Crystal  Space group  Theory  Transverse wave speed cT in a polycrystalline solid [km/s]  θD^el [K]
RbAgZnS2  C2/c  PBEsol  1.664  196.0
TaV2N  C2/m  PBEsol  3.395  491.4
Pt4AlGe3  Pm  r2SCAN  2.283  301.1
V10CoNi  C2/m  PBEsol  2.995  434.2
MgSnPAs  Cc  PBEsol  2.440  273.9
Ba4SrN2S2  C2/m  HSE06  1.865  202.2
InB4P4Sb  I-4  PBEsol  4.628  619.0
Cd3ZnTe2S2  Pmm2  Stillinger-Weber (force field)  2.231  244.8
Cu2TlInSe4  I-4  PET-OMAD-S (machine-learned potential)  1.721  198.1
La2YTl3Se6  C2/m  SevenNet-l3i5 (machine-learned potential)  1.629  171.0
ZnCd2O3  Cmc21  SevenNet-0+D3(BJ) (machine-learned potential)  1.881  257.5
Ca2PN3  Cmc21  PBEsol  4.260  593.2
Pt10CuNi  Imm2  PET-OMat-S (machine-learned potential)  1.554  212.1
Sc4Zr2ZnGaC2  I4/mmm  HSE06  4.549  569.7
Au2SnS3  Cc  PBEsol  1.131  133.4
Ag2CdSnSeS3  Pm  PBEsol  1.503  173.7